Computed values

* TaNi5Cu2 (I4/mmm): DFT (r2SCAN) minimum nickel–copper bond distance d_min 2.47 angstrom, dNN(Ni–Ni) 2.54 angstrom, minimum tantalum–nickel bond distance d_min 2.54 angstrom
* trigonal EuMgZnN2 (P3m1, trigonal): hybrid DFT (HSE06) theoretical smallest valence-to-conduction band separation at the same k-point 0.52 eV